Computed values

Crystal  Case  Theory  Remark  d_min(O_ads-Hf_surf) [Å]  d_min(C_ads-O_surf) [Å]  Largest change in C–O bond distance upon adsorption [Å]  Maximum adsorption-induced C–C bond length change [Å]  Largest change in O–H bond distance upon adsorption [Å]
acetylacetone (enol) adsorbed on bare amorphous HfO2  coverage 0.84 per nm², intact  r2SCAN+rVV10  one small patch, and a learned potential made the glass; at best metastable, as a reacted form is lower in r2SCAN+rVV10  2.03  1.42  0.166  0.116  -0.066